amorphous indium-zinc oxide (1:3 In:Zn), O atom (bonded to 2 In and 2 Zn; 2.70 Å from the defect) at an O vacancy (charge 0; the missing O was bonded to 3 In and 1 Zn; nearest metals In at 2.0 Å, In at 2.0 Å, In at 2.7 Å, Zn at 2.7 Å and Zn at 2.9 Å) by LAK on r²SCAN geometries (remark: such values missed their lab check; a learned potential made the glass; it may ionize in a larger cell) => quadrupole coupling C_Q of ¹⁷O -2.19 MHz
amorphous In-Ga-Zn-O (In:Ga:Zn = 3:1:2), O atom (bonded to 4 Zn; 3.17 Å from the defect) at an O vacancy (charge +2; the missing O was bonded to 1 In, 1 Ga and 2 Zn; nearest metals Zn at 2.0 Å, Zn at 2.3 Å, In at 2.6 Å, Ga at 2.6 Å and In at 3.3 Å) by r2SCAN meta-GGA (remark: such values missed their lab check; a learned potential made the glass) => quadrupole coupling C_Q of ¹⁷O -1.44 MHz, field-gradient asymmetry η 0.74